First-principles data

We ran r2SCAN on interstitially incorporated Ni in amorphous ZrO2 (charge +3 e, most stable site in each amorphous cell, cell-averaged) (remark: a learned potential made the glass) and found that its net Bader charge of Ni is 1.42 e and its net spin moment is 1 Bohr magnetons. When Ni on Al's site in Ru2Al3 in I4/mmm (the lowest of the inequivalent sites) is calculated with r2SCAN, the Ni Bader charge is -0.56 e, the local magnetic moment on Ni is 0.82 Bohr magnetons, the defect relaxation volume is -3.1 Å^3, the d_min(Ni-Al) is 2.54 Å and the d_min(Ni-Ru) is 2.57 Å.